amorphous HfO2 with 6.7 OH/nm², H2O adsorbed on a full inhibitor layer of benzotriazole (bound by benzotriazole + OH* → C6H4N3* + H2O; 4.2 per nm²), 1.19 nm² cell, gas at 10 Pa by transition-state theory on ωB97M-V//r2SCAN+rVV10 (remark: r2SCAN+rVV10 missed its lab check on layers' densities and losses; one patch of a glass that a learned potential made) → log10 of the equilibrium fractional coverage by the intact molecule, ignoring reactions (250 °C) -2.5